Calculated properties

Within HSE06+SOC, p-type carriers in BaGeTeO6 in P-31c, No. 163 is found to have a Seebeck coefficient at 300 K (doping 1e+18 per cm³) of 770 μV/K, a Seebeck coefficient at 300 K (doping 1e+19 per cm³) of 571 μV/K, a Seebeck coefficient at 300 K (doping 1e+20 per cm³) of 373 μV/K and a Seebeck coefficient at 300 K (doping 1e+21 per cm³) of 179 μV/K. P-type carriers in SrZn(CN2)2 in Cmcm, No. 63 was studied in HSE06+SOC, where its Seebeck coefficient at 300 K (doping 1e+18 per cm³) equals 596 μV/K, its Seebeck coefficient at 300 K (doping 1e+19 per cm³) equals 398 μV/K, its Seebeck coefficient at 300 K (doping 1e+20 per cm³) equals 207 μV/K and its Seebeck coefficient at 300 K (doping 1e+21 per cm³) equals 66 μV/K. Within r2SCAN+SOC, electrons in RbAg3S2 in C2/m (remark: The undoped crystal's own electrons and holes change the coefficient by 10 μV/K or more up to 10¹⁸ per cm³ at 600 K and up to 10¹⁹ at 900 K, and the second set's often at heavier doping and lower temperature too. Those values hang on the gap, and on giving electrons and holes the same relaxation time. r2SCAN usually makes a gap too narrow. HSE06 gives these bands a gap of 1.15 eV) is found to have a Seebeck coefficient at 300 K (doping 1e+18 per cm³) of -315 μV/K, a Seebeck coefficient at 300 K (doping 1e+19 per cm³) of -139 μV/K and a Seebeck coefficient at 300 K (doping 1e+20 per cm³) of -42 μV/K. P-type carriers in Sr2GeF8 in C2/m, No. 12 was studied in r2SCAN+SOC, where its Seebeck coefficient at 300 K (doping 1e+18 per cm³) equals 735 μV/K, its Seebeck coefficient at 300 K (doping 1e+19 per cm³) equals 536 μV/K, its Seebeck coefficient at 300 K (doping 1e+20 per cm³) equals 337 μV/K and its Seebeck coefficient at 300 K (doping 1e+21 per cm³) equals 125 μV/K. Holes in AgAs2 in P21/c was studied in HSE06+SOC, where its Seebeck coefficient at 300 K (doping 1e+18 per cm³) equals 446 μV/K, its Seebeck coefficient at 300 K (doping 1e+19 per cm³) equals 260 μV/K, its Seebeck coefficient at 300 K (doping 1e+20 per cm³) equals 147 μV/K and its Seebeck coefficient at 300 K (doping 1e+21 per cm³) equals 55 μV/K. Within r2SCAN+SOC, p-type carriers in Ag2SnSiTe4 in Fmm2, No. 42 (remark: The undoped crystal's own electrons and holes change the coefficient by 10 μV/K or more up to 10¹⁸ per cm³ at 600 K and up to 10¹⁹ at 900 K, and the second set's often at heavier doping and lower temperature too. Those values, of which some even have their sign reversed, hang on the gap, and on giving electrons and holes the same relaxation time. r2SCAN usually makes a gap too narrow. HSE06 gives these bands a gap of 0.70 eV) is found to have a Seebeck coefficient at 300 K (doping 1e+18 per cm³) of 499 μV/K, a Seebeck coefficient at 300 K (doping 1e+19 per cm³) of 309 μV/K, a Seebeck coefficient at 300 K (doping 1e+20 per cm³) of 146 μV/K and a Seebeck coefficient at 300 K (doping 1e+21 per cm³) of 50 μV/K. Within HSE06+SOC, p-type carriers in CaAu2(SO4)4 in C2/m, No. 12 (remark: The holes are so heavy that they may hop rather than move in bands, which the calculation assumes) is found to have a Seebeck coefficient at 300 K (doping 1e+18 per cm³) of 776 μV/K, a Seebeck coefficient at 300 K (doping 1e+19 per cm³) of 578 μV/K, a Seebeck coefficient at 300 K (doping 1e+20 per cm³) of 379 μV/K and a Seebeck coefficient at 300 K (doping 1e+21 per cm³) of 173 μV/K. Within r2SCAN+SOC, p-type carriers in Hg3BeSe4 in I-42m, No. 121 (remark: The undoped crystal's own electrons and holes change the coefficient by 10 μV/K or more up to 10¹⁹ per cm³ at 600 K and up to 10¹⁹ at 900 K, and the second set's often at heavier doping and lower temperature too. Those values, of which some even have their sign reversed, hang on the gap, and on giving electrons and holes the same relaxation time. r2SCAN usually makes a gap too narrow. HSE06 gives these bands a gap of 0.71 eV) is found to have a Seebeck coefficient at 300 K (doping 1e+18 per cm³) of 446 μV/K, a Seebeck coefficient at 300 K (doping 1e+19 per cm³) of 272 μV/K, a Seebeck coefficient at 300 K (doping 1e+20 per cm³) of 134 μV/K and a Seebeck coefficient at 300 K (doping 1e+21 per cm³) of 54 μV/K. Within r2SCAN+SOC, electrons in Al5O6(BO3) in Cmc21 is found to have a Seebeck coefficient at 300 K (doping 1e+18 per cm³) of -403 μV/K, a Seebeck coefficient at 300 K (doping 1e+19 per cm³) of -212 μV/K and a Seebeck coefficient at 300 K (doping 1e+20 per cm³) of -68 μV/K. Electrons in BaO2 in C2/c was studied in r2SCAN+SOC, where its Seebeck coefficient at 300 K (doping 1e+18 per cm³) equals -536 μV/K, its Seebeck coefficient at 300 K (doping 1e+19 per cm³) equals -339 μV/K, its Seebeck coefficient at 300 K (doping 1e+20 per cm³) equals -156 μV/K and its Seebeck coefficient at 300 K (doping 1e+21 per cm³) equals -50 μV/K. P-type carriers in NaNbO2 in P63/mmc, No. 194 was studied in r2SCAN+SOC, where its Seebeck coefficient at 300 K (doping 1e+18 per cm³) equals 457 μV/K, its Seebeck coefficient at 300 K (doping 1e+19 per cm³) equals 263 μV/K, its Seebeck coefficient at 300 K (doping 1e+20 per cm³) equals 102 μV/K and its Seebeck coefficient at 300 K (doping 1e+21 per cm³) equals 28 μV/K. Within r2SCAN+SOC, electrons in tetragonal SrTiO3 in I4/mcm is found to have a Seebeck coefficient at 300 K (doping 1e+18 per cm³) of -612 μV/K, a Seebeck coefficient at 300 K (doping 1e+19 per cm³) of -414 μV/K, a Seebeck coefficient at 300 K (doping 1e+20 per cm³) of -227 μV/K and a Seebeck coefficient at 300 K (doping 1e+21 per cm³) of -83 μV/K. Electron carriers in CdPdF6 in R-3, No. 148 was studied in r2SCAN+SOC, where its Seebeck coefficient at 300 K (doping 1e+18 per cm³) equals -764 μV/K, its Seebeck coefficient at 300 K (doping 1e+19 per cm³) equals -565 μV/K, its Seebeck coefficient at 300 K (doping 1e+20 per cm³) equals -367 μV/K and its Seebeck coefficient at 300 K (doping 1e+21 per cm³) equals -175 μV/K. Holes in YScO3 in P63cm was studied in r2SCAN+SOC, where its Seebeck coefficient at 300 K (doping 1e+18 per cm³) equals 630 μV/K, its Seebeck coefficient at 300 K (doping 1e+19 per cm³) equals 434 μV/K, its Seebeck coefficient at 300 K (doping 1e+20 per cm³) equals 256 μV/K and its Seebeck coefficient at 300 K (doping 1e+21 per cm³) equals 132 μV/K. Holes in ZnHfO3 in R-3c was studied in r2SCAN+SOC, where its Seebeck coefficient at 300 K (doping 1e+18 per cm³) equals 650 μV/K, its Seebeck coefficient at 300 K (doping 1e+19 per cm³) equals 452 μV/K, its Seebeck coefficient at 300 K (doping 1e+20 per cm³) equals 256 μV/K and its Seebeck coefficient at 300 K (doping 1e+21 per cm³) equals 94 μV/K. P-type carriers in Ba4Nb2WO12 in R3m, No. 160 was studied in r2SCAN+SOC (remark: The holes are so heavy that they may hop rather than move in bands, which the calculation assumes), where its Seebeck coefficient at 300 K (doping 1e+18 per cm³) equals 798 μV/K, its Seebeck coefficient at 300 K (doping 1e+19 per cm³) equals 600 μV/K, its Seebeck coefficient at 300 K (doping 1e+20 per cm³) equals 402 μV/K and its Seebeck coefficient at 300 K (doping 1e+21 per cm³) equals 202 μV/K. Electron carriers in Zn(OH)F (zinc hydroxyfluoride) in Pnma, No. 62 was studied in HSE06+SOC, where its Seebeck coefficient at 300 K (doping 1e+18 per cm³) equals -380 μV/K, its Seebeck coefficient at 300 K (doping 1e+19 per cm³) equals -192 μV/K and its Seebeck coefficient at 300 K (doping 1e+20 per cm³) equals -57 μV/K. Within r2SCAN+SOC, p-type carriers in Al2CO (aluminum monoxycarbide) in R-3m, No. 166 (remark: The undoped crystal's own electrons and holes change the coefficient by 10 μV/K or more up to 10¹⁸ per cm³ at 900 K, and the second set's often at heavier doping and lower temperature too. Those values hang on the gap, and on giving electrons and holes the same relaxation time. r2SCAN usually makes a gap too narrow. HSE06 gives these bands a gap of 1.76 eV) is found to have a Seebeck coefficient at 300 K (doping 1e+18 per cm³) of 615 μV/K, a Seebeck coefficient at 300 K (doping 1e+19 per cm³) of 417 μV/K, a Seebeck coefficient at 300 K (doping 1e+20 per cm³) of 218 μV/K and a Seebeck coefficient at 300 K (doping 1e+21 per cm³) of 44 μV/K. Within r2SCAN+SOC, electron carriers in Rb2GeS3 in C2/m, No. 12 is found to have a Seebeck coefficient at 300 K (doping 1e+18 per cm³) of -525 μV/K, a Seebeck coefficient at 300 K (doping 1e+19 per cm³) of -329 μV/K, a Seebeck coefficient at 300 K (doping 1e+20 per cm³) of -151 μV/K and a Seebeck coefficient at 300 K (doping 1e+21 per cm³) of -42 μV/K. Within HSE06+SOC, electron carriers in KAlAs2O7 in P-1, No. 2 is found to have a Seebeck coefficient at 300 K (doping 1e+18 per cm³) of -401 μV/K, a Seebeck coefficient at 300 K (doping 1e+19 per cm³) of -210 μV/K and a Seebeck coefficient at 300 K (doping 1e+20 per cm³) of -67 μV/K. Within r2SCAN+SOC, p-type carriers in YSc2In3Se6 in C2/m, No. 12 (remark: The undoped crystal's own electrons and holes change the coefficient by 10 μV/K or more up to 10¹⁸ per cm³ at 600 K and up to 10¹⁹ at 900 K, and the second set's often at heavier doping and lower temperature too. Those values hang on the gap, and on giving electrons and holes the same relaxation time. r2SCAN usually makes a gap too narrow) is found to have a Seebeck coefficient at 300 K (doping 1e+18 per cm³) of 317 μV/K, a Seebeck coefficient at 300 K (doping 1e+19 per cm³) of 139 μV/K and a Seebeck coefficient at 300 K (doping 1e+20 per cm³) of 39 μV/K. Within r2SCAN+SOC, holes in MoCr2Si6 in C222 (remark: The undoped crystal's own electrons and holes change the coefficient by 10 μV/K or more up to 10¹⁹ per cm³ at 600 K and up to 10²⁰ at 900 K, and the second set's often at heavier doping and lower temperature too. Those values hang on the gap, and on giving electrons and holes the same relaxation time. HSE06 gives these bands a gap of 1.10 eV) is found to have a Seebeck coefficient at 300 K (doping 1e+18 per cm³) of 533 μV/K, a Seebeck coefficient at 300 K (doping 1e+19 per cm³) of 338 μV/K, a Seebeck coefficient at 300 K (doping 1e+20 per cm³) of 162 μV/K and a Seebeck coefficient at 300 K (doping 1e+21 per cm³) of 71 μV/K. Holes in Cu4CdZnSn2S8 in P-42m was studied in HSE06+SOC, where its Seebeck coefficient at 300 K (doping 1e+18 per cm³) equals 594 μV/K, its Seebeck coefficient at 300 K (doping 1e+19 per cm³) equals 397 μV/K, its Seebeck coefficient at 300 K (doping 1e+20 per cm³) equals 208 μV/K and its Seebeck coefficient at 300 K (doping 1e+21 per cm³) equals 59 μV/K. Within r2SCAN+SOC, electrons in CaAg2GeSe4 in I222 (remark: The undoped crystal's own electrons and holes change the coefficient by 10 μV/K or more up to 10¹⁸ per cm³ at 300 K, up to 10¹⁹ at 600 K and up to 10²⁰ at 900 K, and the second set's often at heavier doping and lower temperature too. Those values hang on the gap, and on giving electrons and holes the same relaxation time. r2SCAN usually makes a gap too narrow. HSE06 gives these bands a gap of 0.63 eV) is found to have a Seebeck coefficient at 300 K (doping 1e+18 per cm³) of -383 μV/K, a Seebeck coefficient at 300 K (doping 1e+19 per cm³) of -225 μV/K, a Seebeck coefficient at 300 K (doping 1e+20 per cm³) of -78 μV/K and a Seebeck coefficient at 300 K (doping 1e+21 per cm³) of -44 μV/K.